Simulation summary

When an interstitial N2 molecule in amorphous In-Ga-Zn oxide (In:Ga:Zn = 1:2:1) (Fermi level at the conduction band minimum, against N2 gas) is calculated with HSE06 (relaxed in HSE06) (remark: a learned potential made the glass; not checked against measurements; without dispersion), the standard deviation of the formation energy across sites adjacent to voids in charge state 0 is 0.26 eV.
We ran HSE06 on one added water molecule (whole or as two hydroxyls) in amorphous InGaZnO4 of low density (4.75 g/cm³) (Fermi level at the conduction band minimum, against water vapour) (remark: a learned potential made the glass; not checked against measurements, and a related check on crystals missed; without dispersion) and found that its standard deviation over sites beside voids of the formation energy (charge 0, as two hydroxyls) is 0.41 eV and its standard deviation over sites beside voids of the formation energy (charge 0, as a whole molecule) is 0.22 eV.
We ran r2SCAN on an interstitial O2 molecule in a-InGaZnO of composition In:Ga:Zn = 3:1:1 (εF at the CBM, chemical potential taken from O2 gas) (remark: a learned potential made the glass; not checked against measurements, and a related check on crystals missed; without dispersion) and found that its standard deviation of the formation energy across sites adjacent to voids in charge state 0 is 0.27 eV, its standard deviation of the formation energy across sites adjacent to voids in charge state -1 is 0.32 eV and its standard deviation of the formation energy across sites adjacent to voids in charge state -2 is 0.29 eV.
When (O2)_i in a-InZnO (In:Zn = 1:5) (εF at the CBM, chemical potential taken from O2 gas) is calculated with HSE06 (relaxed in HSE06) (remark: a learned potential made the glass; not checked against measurements, and a related check on crystals missed; without dispersion), the standard deviation of the formation energy across sites adjacent to voids in charge state -1 is 0.65 eV and the standard deviation of the formation energy across sites adjacent to voids in charge state -2 is 0.74 eV.
We ran HSE06 on (H2)_i in a-InZnO (In:Zn = 1:2) (εF at the CBM, chemical potential taken from H2 gas) (remark: a learned potential made the glass; not checked against measurements) and found that its standard deviation of the formation energy across sites next to voids where H2 remains intact (q = 0) is 0.15 eV.